Calculated properties

Within ωB97M-V//ωB97X-D3(BJ), the gas-phase dissociation ZnCl2(NMe3)⁻ → ZnCl(NMe3) + Cl⁻ (remark: not checked against measurements) is found to have a D(0 K) of 1.57 eV. A complex of Al substituting for Hf and a H interstitial in monoclinic HfO₂ (P2₁/c) (charge state -2) was studied in DFT-r2SCAN, where its Bader effective charge of an individual O atom at a distance of 0.4 Å from the defect center equals -1.43 e, its Bader effective charge of an individual Hf atom at a distance of 1.9 Å from the defect center equals 2.61 e, its Bader effective charge of an individual Hf atom at a distance of 2.1 Å from the defect center equals 2.61 e, its Bader effective charge of an individual O atom at a distance of 2.2 Å from the defect center equals -1.38 e, its Bader effective charge of an individual O atom at a distance of 2.5 Å from the defect center equals -1.34 e and its q_Bader(O) for one atom 2.8 Å from the defect center (lower of 2 distinct values at this distance) equals -1.41 e.